Computed values

We ran PET-MAD-S 1.6 (machine-learned potential) on Zn4SiGe3N8 (P1, triclinic) and found that its energy of formation is -0.5 eV/atom.

When Si6Sn3Ge2C (P3) is calculated with PW91 (remark: doubtful: it includes the strain energy of another functional's geometry), the energy of formation is 0.2 eV/atom.

We ran DFT (r2SCAN) on a sheet of Sn2Pt2Se3S5 (remark: doubtful: it includes the strain energy of another functional's geometry) and found that its energy of formation is -0.5 eV/atom.

We ran WC on YInAl2O6 (Imm2, orthorhombic) (remark: doubtful: it includes the strain energy of another functional's geometry) and found that its energy of formation is -2.8 eV/atom.

We ran DFT (PBE) on Sb3AlGa2P2As4 (Cm) and found that its energy of formation is -0.1 eV/atom.

When a sheet of ZrSn3S8 (P2/m, monoclinic) (1L nanosheet) is calculated with r2SCAN+D3(BJ), the energy of formation is -0.8 eV/atom.

When ordered InP0.5As0.5 (Cm, monoclinic) is calculated with revPBE (remark: doubtful: it includes the strain energy of another functional's geometry), the energy of formation is -0.2 eV/atom.

In experiments on TiP (P63/mmc), the formation enthalpy is -283 kJ/mol (hexagonal, 298 K). We ran DFT (PBEsol) on TiP (P63/mmc) and found that its energy of formation is -1.3 eV/atom.

When ordered Mg0.2Hg0.8S (R3m, rhombohedral) is calculated with PET-OMAD-S (machine-learned potential), the energy of formation is -0.4 eV/atom.

We ran DFT (PBE) on Ta3Nb3P2N4 (P1, triclinic) and found that its energy of formation is -0.8 eV/atom.

When Sb4SeTe5 (C2/m) is calculated with WC (remark: doubtful: it includes the strain energy of another functional's geometry), the energy of formation is -0.1 eV/atom.

We ran DFT (PBEsol) on Nb6AlAu (Pm-3) and found that its energy of formation is -0.2 eV/atom.

When SnSi2CGe2 (P3m1, trigonal) is calculated with DFT (PBE) (remark: doubtful: it includes the strain energy of another functional's geometry), the energy of formation is 0.3 eV/atom.

When CuIr3 (Pm-3m) is calculated with PET-OMat-S (machine-learned potential), the energy of formation is 0.2 eV/atom.

We ran DFT (LDA) on Co4Cu3Ag (P-6m2, hexagonal) and found that its energy of formation is 0.3 eV/atom.

When Ti3CN2 (C2/m, monoclinic) is calculated with DFT (LDA) (remark: doubtful: it includes the strain energy of another functional's geometry), the energy of formation is -1.8 eV/atom.